Computed values

formula & space group & case & functional & remark & result \\
\hline
Hf3PdO & Cmcm & - & r²SCAN & - & DOS within ~0.2 eV of E$_F$ 0.517 states/eV per atom \\
NaLi$_2$WF$_6$ (sodium lithium tungsten fluoride) & R$\bar{3}$ & - & MS1 & doubtful: the average over energy may be far from the value at the Fermi level itself, and can even change the other way & DOS within ~0.2 eV of E$_F$ 1.606 states/eV per atom \\
Pt$_2$Se$_3$ (platinum selenide) & Cmcm & - & TASK & - & DOS within ~0.2 eV of E$_F$ 0.237 states/eV per atom \\
intermetallic Mn$_3$FeV$_2$Al$_2$ & Fmmm & - & WC & doubtful & DOS within ~0.2 eV of E$_F$ 0.694 states/eV per atom; spin polarization near E$_F$ -84.97 %; highest spin moment of any atom 1.240 Bohr magnetons \\
Ti2Ta2Nb2C3 & C2/m & - & r²SCAN & - & DOS within ~0.2 eV of E$_F$ 0.486 states/eV per atom \\
Y2MnPd4As3 & P-4m2 & - & HSE & - & DOS within ~0.2 eV of E$_F$ 0.307 states/eV per atom; spin polarization near E$_F$ 7.21 %; highest spin moment of any atom 4.397 Bohr magnetons \\
AlSb (aluminum antimonide) & R$\bar{3}$m & at 4 GPa & r²SCAN & - & DOS within ~0.2 eV of E$_F$ 0.477 states/eV per atom; average Fermi velocity 14.92 10⁵ m/s \\
intermetallic Au$_4$Zn$_5$ & I4/mmm & - & GGA-PBEsol & - & DOS within ~0.2 eV of E$_F$ 0.222 states/eV per atom \\
CdAl$_2$HfO$_6$ (cadmium aluminum hafnium oxide) & P$\bar{6}$m2 & on the lattice of CdGa2HfO6 & r²SCAN & - & DOS within ~0.2 eV of E$_F$ 0.093 states/eV per atom \\
BaSrNiVO6 & F-43m & - & AM05 & - & DOS within ~0.2 eV of E$_F$ 0.206 states/eV per atom; spin polarization near E$_F$ 43.70 %; highest spin moment of any atom 0.693 Bohr magnetons \\
Nb$_2$RuPd$_3$Si$_4$ (niobium ruthenium palladium silicide) & P$\bar{4}$m2 & at 15 GPa & GGA-PBEsol & - & DOS within ~0.2 eV of E$_F$ 0.510 states/eV per atom \\
Rh6PtCu & C2/m & - & HSE & - & DOS within ~0.2 eV of E$_F$ 0.805 states/eV per atom \\